When Ba2AlGa3O8 in No. 143 is calculated with LAK (remark: doubtful: it includes the strain energy of another functional's geometry), the formation energy is -2.7 eV atom⁻¹.
We ran HSE06 on neutral Al_Pb (site 2 of 2) in NaAlPb2O6 in No. 146 (40 atoms per supercell) and found that its computed energy gap between occupied and unoccupied states is 0.894 eV, its M_tot per cell is 1 μ_B and its max. atomic spin moment ms is 0.279 μ_B.